| Formula | Symmetry | Case | Theory | Remark | Result |
|---|---|---|---|---|---|
| 2H-MnBaO₃ | P6₃/mmc | - | DFT (PBE) | - | magnetic moment per atom 0.00 μB per atom |
| KNiO2 | I-42d | - | DFT (r2SCAN) | - | ΔEf -1.16 eV/atom |
| MgTiIrGa | F-43m | - | DFT (r2SCAN) | - | magnetic moment per atom 0.00 μB per atom |
| cubic CeNaCs₂F₆ | Fm-3m | - | PBE+U | - | ε∞ 2.26; frequency of the lowest Γ-point optical mode 20 cm^-1; maximum zone-center phonon frequency with LO-TO splitting 434 cm^-1 |
| TbRhBi | Pnma | no spin | DFT (r2SCAN) | - | V/N 22.4 Å³ per atom |
| trigonal PtNa₂C₂ | P-3m1 | - | r²SCAN+rVV10 | - | compression modulus 58 GPa |
| triclinic FeNaPO₅ | P1 | - | hybrid DFT (HSE06) | - | magnetic moment per atom 0.00 μB per atom |
| hexagonal TlAuBa | P-62m | - | DFT (PBE) | - | density 9.53 g/cm3; energy above the lowest-energy combination of other phases 20 meV/atom; cohesion energy 2.87 eV/atom; electronic DOS g(EF) 0.70 per eV per atom |
| tetragonal AgCsPoTe | P4/nmm | - | r²SCAN+rVV10 | - | magnetic moment per atom 0.00 μB per atom |
| LiGeP | P63mc | - | r²SCAN+rVV10 | without LO-TO splitting | highest phonon wavenumber at q = 0 (without LO–TO splitting) 380 cm^-1 |
| Hf2SnO6 | Pbcn | - | r²SCANh | - | V/N 12.1 Å³ per atom |
| tetragonal Ir₄LuLaP₄ | P4/mmm | - | DFT (r2SCAN) | - | density 12.09 g/cm3; cohesion energy 5.98 eV/atom; electronic DOS g(EF) 0.45 per eV per atom |
| rhombohedral BiCmBr₆ | R3 | - | the free ion's multiplets | - | effective magnetic moment of the free f ion at 300 K 7.7 μ_B |
| tetragonal ZnFeRbP₂ | I-4m2 | - | r²SCAN linear response, Monte Carlo | - | Néel point calculated by the linear-response method 668 K |
| cubic Y₄C₃ | I-43d | - | r²SCAN+rVV10 | - | ΔEf -0.42 eV/atom |
| B7O9Cl3 | R3 | - | DFT (r2SCAN) | - | density 1.05 g/cm3; energy above the lowest-energy combination of other phases 31 meV/atom; cohesion energy 6.04 eV/atom |